Computed values

- CuMn2S4Sc [P4/mmm], P = 8 GPa: GGA-PBE lattice parameter a 4.290 Å, lattice parameter c 6.439 Å, calculated density 4.856 g cm⁻³, mean nearest-neighbour (NN) spacing 2.298 Å, shortest Sc nearest-neighbour distance 2.711 Å, distance from scandium to the furthest atom in its first coordination sphere 2.711 Å
- Se4SnTa [P-3m1], +1.5% (0001) biaxial strain: PBE+D3(BJ) lattice parameter a 3.703 Å, lattice parameter c 12.03 Å, calculated density 7.155 g cm⁻³, mean nearest-neighbour (NN) spacing 2.669 Å, shortest Se nearest-neighbour distance 2.643 Å, distance from selenium to the furthest atom in its first coordination sphere 2.694 Å
- C2TaV [P4/mmm]: GGA-PBEsol lattice parameter a 3.051 Å, lattice parameter c 4.297 Å, calculated density 10.62 g cm⁻³, mean nearest-neighbour (NN) spacing 2.149 Å
- Al2GaInN4 [I-4], P = 10 GPa: GGA-PBEsol lattice parameter a 4.490 Å, lattice parameter c 8.898 Å, calculated density 5.453 g cm⁻³, mean nearest-neighbour (NN) spacing 1.902 Å, shortest In nearest-neighbour distance 2.100 Å, distance from indium to the furthest atom in its first coordination sphere 2.100 Å